First-principles data

Formula; Symmetry; System; Functional; Result; observed
CdO; Fm-3m; -; DFT-PBE; "a 4.783 Å; mass per unit volume 7.796 g cm⁻³; mean NN distance 2.391 Å; mean bond length at the Cd site for 6-fold coordination 2.391 Å"; a = 4.695 Å (cubic), density 8.15 g/cm³ (rock-salt)
tetragonal SnZnHgS4; I-4; -; DFT-PBEsol; "a 5.595 Å; lattice parameter c 10.63 Å; mass per unit volume 5.120 g cm⁻³; mean NN distance 2.372 Å; mean bond length at the S site for 3-fold coordination 2.431 Å"; -
trigonal ZrHf2SSe5; P3m1; -; PBE+D3(BJ); "a 3.707 Å; lattice parameter c 18.06 Å"; -
rhombohedral ordered Sn0.75Si0.25O2; R-3; O-site N (NO) (next to 3 Sn), 1/16 substitution; DFT-PBE; "a 7.013 Å; lattice parameter c 8.862 Å; mean distance between the dopant and its 3 nearest neighbours 2.053 Å; change in cell volume per atom 0.653 %"; -
LaSi2TaO8; I-4m2; -; DFT-PBEsol; "a 6.864 Å; lattice parameter c 5.987 Å"; -
monoclinic InSc2Y9N12; C2/m; -; DFT-PBE; "a 5.924 Å; b 10.26 Å; lattice parameter c 11.28 Å"; -
trigonal Al2NP; P3m1; P-site Se (SeP), doped with 11.1% selenium; DFT-PBEsol; "a 3.470 Å; lattice parameter c 5.801 Å; mean distance between the dopant and its 4 nearest neighbours 2.409 Å; change in cell volume per atom 1.250 %"; -
hexagonal Co4YSi; P-6m2; Si-site Bi (BiSi), doped with 16.7% bismuth; DFT-PBE; "a 5.095 Å; lattice parameter c 3.767 Å; mean distance between the dopant and its 6 nearest neighbours 2.569 Å; change in cell volume per atom 2.961 %"; -